PET-OMat-S (machine-learned potential) gives ZnGa4Al5 [P2/m] (remark: without LO-TO splitting) a highest-frequency Γ mode without LO–TO splitting of 216 cm⁻¹.